- Ta4W in R-3m, -4.5% uniaxial strain along [11-20], other dimensions held: r²SCAN (remark: without LO-TO splitting) highest Γ-point phonon frequency 192 cm⁻¹
- HfZrTi<sub>2</sub>Ni<sub>4</sub>Ge<sub>4</sub> in Pm, #6, +1.12% shear, axes [010] and [001]: PBEsol ΔE vs. the undeformed cell 0.541 meV atom⁻¹, tangential stress 1.000 GPa
- Pd3Au in I4/mmm, at 2 GPa: HSE06 calculated E<sub>gap</sub> 0.0 eV
- LaCu<sub>2</sub>Zn<sub>2</sub> in Fmmm, #69: PBEsol V/N 18 Å³ per atom
- Ta<sub>2</sub>VB<sub>4</sub> in Immm, #71: HSE06 V/N 10 Å³ per atom
- Sr<sub>2</sub>Au in Fm-3m, #225: r²SCAN V/N 37 Å³ per atom
- Ca<sub>2</sub>HfZrAs<sub>4</sub> in P2/m, #10, keeping the Ca<sub>2</sub>HfZrP<sub>4</sub> lattice: HSE06 (remark: without LO-TO splitting) highest Γ-point phonon frequency 275 cm⁻¹
- YCd<sub>2</sub>BiO<sub>6</sub> in R3, #146: MGGAC calculated E<sub>gap</sub> 2.1 eV
- Ti<sub>3</sub>Ru<sub>2</sub>CoAl<sub>3</sub> in P-62m, #189: MACE-MPA-0 (machine-learned potential) (remark: without LO-TO splitting) highest Γ-point phonon frequency 305 cm⁻¹
- Ba<sub>4</sub>AsBiO in I4mm, #107: HISS Θ<sub>D</sub> (elastic) 192.8 K
- niobium digermanide in I4/mmm, #139: r²SCAN ρ<sub>calc</sub> 8.106 g/cm^3, avg. NN distance r<sub>NN</sub> 2.770 Å, a-axis lattice constant 3.387 Å, cell parameter along the c axis 8.506 Å, average of the 10 shortest interatomic distances from the Nb site 2.788 Å [experiment: NbGe2 (CrSi2 type, P6222): density = 8.2 g/cm³ (x-ray density)]
- Ga<sub>6</sub>P<sub>2</sub>AsSb<sub>3</sub> in P3m1, #156: r²SCAN ΔE<sub>f</sub> -0.3 eV per atom